Computed values

- Si vacancy with N in place of C beside it near the interface of SiO2 on the polar faces of 4H-SiC, 3.2 Å from the SiO2/4H-SiC(0001) Si-face interface (interface 1), on the 4H-SiC side: TASK (remark: one site in one model; a broken-symmetry spin state; the same calculation in HSE06 missed its lab check) ε(0/-1) − E_VBM, 4H-SiC 0.97 eV
- reaction SiHCl3* → SiHCl2* + Cl* on Si-terminated tetragonal MoSi2(112) precovered with 3.6 (Cp) per nm², simulation cell of 1.65 nm² in the surface plane: r2SCAN+rVV10//rev-vdW-DF2 (remark: the same calculation in rev-vdW-DF2 missed its lab check on clean surfaces' barriers; the barrier may be too high, as the path starts above the reactants' lowest state; the layer rearranges into a higher form than its reference, and a lower one may exist; the search may have missed a lower arrangement of the layer; DFT didn't follow the whole path) activation energy (E_a) relative to the adsorbed reactant state 1.88 eV, apparent activation energy relative to the gas-phase reactant 1.52 eV
- deprotonation of aqueous [Co(C6H5N3)(H2O)5]³⁺ to give [Co(C6H5N3)(OH)(H2O)4]²⁺ and H⁺, ligand, in any protonation state: benzotriazole: r2SCAN-D4/SMD//B3LYP-D4 with 12 explicit outer waters (remark: the same calculation in ωB97M-V/SMD missed its lab check; the method's mean absolute error on like measurements is 2.6 log units) acidity constant pK_a at 25 °C -0.7
- monoclinic HfO2 (P21/c), Sr on Hf's site next to a vacancy of O, on the O site with 3 Hf neighbours at a mean 2.08 Å, net spin 1 μB at charge -1 and 0 μB at charge -2: HSE06 (remark: the host also self-traps holes; such values missed their lab check) emission linewidth at 0 K for hole capture by the -2 charge state 0.48 eV